Calculated properties

- C14H13N3O in P21: r²SCAN+rVV10 energy separation between the two highest valence bands 0.13 eV
- rhombohedral HgAs in R-3m, no. 166: r²SCAN+rVV10 energy separation between the two highest valence bands 0.63 eV
- monoclinic BaSF in C2/m, no. 12: r2SCAN energy separation between the two highest valence bands 0.22 eV
- rhombohedral SmZnPO in R-3m, no. 166: r2SCAN energy separation between the two highest valence bands 0.00 eV
- cubic Cs2NaDyBr6 in Fm-3m, no. 225: r²SCAN+rVV10 energy separation between the two highest valence bands 0.00 eV
- triclinic Au2InSbSe4 in P1, no. 1: r²SCAN+rVV10 energy separation between the two highest valence bands 0.59 eV
- monoclinic Rb2CeCl8 in C2/m, no. 12: r²SCAN+rVV10 energy separation between the two highest valence bands 0.13 eV
- monoclinic LiClO4·H2O in C2/c, no. 15: r2SCAN energy separation between the two highest valence bands 0.00 eV